Computed values

H-terminated Si(100)-(2×1) (one H per dimer atom), surface Si atom (bonded to H and Si, and to 2 C of the adsorbate; 2.4 Å above the adsorbate-free surface's top heavy atom) beside reacted InMe3 (split into CH3In (on Si) and 2 × CH3 (on Si)), coverage 0.85 per nm² by r2SCAN ΔSCF on r2SCAN+rVV10 geometries (remark: its lab check passed, but had no case like this; other products may be lower) => BE(Si 2p3/2) relative to E_vac of the surface prior to adsorption (single-line experimental calibration) 104.85 eV, Si 2p3/2 binding energy shift relative to the substrate peak 1.00 eV, initial-state part of BE(Si 2p3/2) − BE(substrate Si 2p3/2) -0.10 eV, final-state term of ΔEB(Si 2p3/2) relative to the substrate peak 1.10 eV